First-principles data

Cu2Si2AsP3 (space group C2) was studied in r2SCAN, where its E_f equals -0.14 eV/atom.
Within r²SCAN+rVV10, C9H10ClNO3S (space group P-1) is found to have an E_f of -0.29 eV/atom.
Ca3Y3AgS8 (space group R-3m) was studied in r2SCAN, where its E_f equals -2.11 eV/atom.
Ag6Si (space group P4/mmm) was studied in r2SCAN, where its E_f equals 0.12 eV/atom.